Calculated properties

According to r²SCAN, Pb-site Zr (Zr_Pb) in tetragonal TiPbO3 has a dNN(Zr–O) at q = +2 of 2.17 angstrom, an off-center distance of the Zr dopant, charge state +2 of 0.29 angstrom, a dNN(Zr–O) at q = +1 of 2.18 angstrom and an off-center distance of the Zr dopant, charge state +1 of 0.27 angstrom.